Computed values

Q: What does HSE06 give for a Ru substitutional on Hf in m-hafnia (charge +1, spin 3/2, about C1 symmetry, nucleus: O with 1 Ru at 2.06 Å and 3 Hf at 2.20 to 2.43 Å, 2.06 Å from the atom with the most spin)?
A: The smallest-magnitude principal value of the ¹⁷O hyperfine tensor is 2.31 MHz, the intermediate-magnitude principal value of the ¹⁷O hyperfine tensor is -6.04 MHz, the largest-magnitude principal value of the ¹⁷O hyperfine tensor is -8.32 MHz and the A_iso^core(¹⁷O) is 3.72 MHz.

Task: estimate the DD-RSH-CAM result for Mg at an interstitial site in CuAu-I Ga0.5Al0.5As (an ordered alloy).
Answer: distance between Mg and its nearest neighbor As in the +2 charge state 2.52 Å

Task: estimate the HSE06 on r2SCAN geometries result for an O atom (neighbours Ga at 1.83 Å (which has 4 O), Ga at 1.94 Å (5 O), In at 2.17 Å (5 O); 3.33 Å from the defect) at an O vacancy (charge +1; the missing O was bonded to 2 In and 2 Zn; nearest metals In at 1.9 Å, In at 2.3 Å, Zn at 2.3 Å, Zn at 2.4 Å and Zn at 3.4 Å) in amorphous In-Ga-Zn-O (In:Ga:Zn = 1:3:2) (remark: not checked against measurements; a learned potential made the glass; this form is never the stable one in HSE06).
Answer: A_iso(¹⁷O) -44.7 MHz, smallest-magnitude principal value of the ¹⁷O hyperfine tensor -36.0 MHz, ¹⁷O hyperfine principal value (intermediate in magnitude) -36.2 MHz and ¹⁷O hyperfine principal value (largest in magnitude) -61.8 MHz

Task: estimate the r2SCAN+rVV10 result for a free-standing (100) film of 6 cation layers cut from rutile (P42/mnm) SnO2 (2×1 cell, with 2 NH3 taken up on each face per 30 Å² cell) (remark: the same calculation in HSE06 missed its lab check; sensitive to the arrangement of H; the k-mesh can miss a band edge).
Answer: ionization energy from the bulk VBM averaged over both surfaces 4.86 eV

Q: What does optB88-vdW//rev-vdW-DF2 give for CCO(ads) → C2(ads) + O(ads) on the Pt(111) surface (remark: not checked against measurements)?
A: The surface reaction energy ΔE, each adsorbate in its own cell is 2.45 eV.

Task: estimate the HSE06 result for the F adatom defect in free-standing monolayer WS2 (2H phase) (remark: not checked against measurements).
Answer: E_form (neutral, from F2 gas) -0.18 eV

Q: What does HSE06 give for the F_O defect in a-Ga-Zn-O (Ga/Zn = 1/2) (at an O site originally bonded to Ga at 1.89 Å, Zn at 1.96 Å, Zn at 2.01 Å, Zn at 2.02 Å) (remark: a learned potential made the glass; not checked against measurements; one site in one model; the ion has left its site, so it's more like an interstitial near a neutral vacancy)?
A: The E_CBM - E(+1/-1) is -0.49 eV.

Task: estimate the PBE0-D3(BJ) result for the gas-phase reaction SiF4 + H2S → SiF3(SH) + HF (remark: not checked against measurements).
Answer: ΔH_298K for the reaction 79.9 kJ/mol and ΔS of reaction at T = 298 K and p = 1 bar 15 J/(mol K)

Task: estimate the harmonic transition-state theory on rev-vdW-DF2 result for the reaction SiCl2F2* → SiClF2* + Cl* on Co/Si-terminated CoSi(100) (remark: this method missed its lab check on barriers; an adsorbed state has a lower form, perhaps behind a barrier; DFT didn't follow the whole path).
Answer: log10(k_1/s⁻¹), forward step, T = 200 °C 9.0, log10(k_1/s⁻¹), forward step, T = 300 °C 9.5 and log10(k_1/s⁻¹), forward step, T = 400 °C 9.9

Task: estimate the binary-encounter-Bethe (BEB) theory on Hartree-Fock orbitals with an ωB97M-V threshold result for gaseous TiCp(OH)2 (name: (cyclopentadienyl)dihydroxotitanium) (remark: not checked against measurements; Hartree-Fock's electronic state may differ from DFT's).
Answer: peak total electron-impact ionisation cross-section 17.9 Å² and electron ionization (EI) cross-section peak energy 78 eV

Task: estimate the ωB97X-D3(BJ) result for gaseous GaMe2(NSi2H6)⁻ (doublet, anion of: (disilylamido)dimethylgallium).
Answer: Hirshfeld charge of the gallium atom 0.15 e, Hirshfeld partial charge on each Me ligand -0.29 e, Hirshfeld charge on the disilylamido ligand -0.57 e, Hirshfeld spin density on Ga 0.69, Hirshfeld spin population of each methyl group bound to the central atom 0.1 and Hirshfeld spin population on the disilylamido ligand 0.11

Task: estimate the rev-vdW-DF2 result for SiClOC(CH3)(CHC(CH3)(O))* on mixed Ni/Si-terminated NiSi(111).
Answer: closest C(ads)–Si(surf) contact 1.96 Å, closest O(ads)–Si(surf) contact 1.69 Å, shortest bond from adsorbate Si to surface Si 2.34 Å, d_max(C-C) within the adsorbate 1.57 Å, largest C-O bond length inside the adsorbate 1.47 Å and length of the O–Si bond in the adsorbed state 1.65 Å

Q: What does HSE06-D3(BJ) on r2SCAN+rVV10 geometries give for an antiparallel bilayer of CdI2-type PbCl2 on InSe midway between AbbA BaC and AbbA CbA stacking (sites lettered from the bottom, anions in capitals, strained to a common lattice) (remark: not checked against measurements)?
A: The Δφ (electrostatic potential in vacuum, above minus below) is 56.4 mV.

Q: What does HSE06 on r2SCAN geometries give for an O atom (bonded to 3 Ga; 2.51 Å from the defect) at interstitial H (charge -1; as a hydroxyl; nearest metals Zn at 2.4 Å, Ga at 2.4 Å, Ga at 2.9 Å, Ga at 3.1 Å and Ga at 3.6 Å) in amorphous oxide of Ga and Zn in the atomic ratio 5:1 (remark: such values missed their lab check; a learned potential made the glass; metals trap two of the electrons, and in HSE06 such forms are almost never as stable as charge +1; includes a lasting rearrangement of the glass)?
A: The ¹⁷O quadrupole coupling constant (C_Q) is 5.59 MHz.

Q: What does r2SCAN+rVV10 give for wz-Al0.75Sc0.25N with O impurities on 6.25% of anion lattice sites, compensated by vacancies on 2.08% of cation lattice sites (stress-free, one quasi-random Al35Sc12N45O3 cell, single domain) (remark: this method missed its lab check)?
A: The 33 component of the piezoelectric strain tensor d is 12.8 pm/V, the 31 component of the piezoelectric strain tensor d is -4.8 pm/V, the 15 component of the piezoelectric strain tensor d is -2.6 pm/V and the thin-film piezoelectric coefficient d33,f along c, substrate-clamped is 8.17 pm/V.

Q: What does harmonic transition-state theory on RPBE//rev-vdW-DF2 give for the elementary step Si2H6_ad → 2 SiH3_ad on Mo(110) with a Cl precoverage of 5.3 × 10¹⁴ atoms/cm² (1.12 nm² cell) (remark: the layer rearranges into a higher form than its reference, and a lower one may exist)?
A: The log10 of the reverse rate coefficient in s⁻¹ per surface site at 300 °C, for unit coverages of the reacting species is 0.8 and the log10 of the probability of reaction per impinging gas molecule at 300 °C, provided the layer does not block it is 0.0.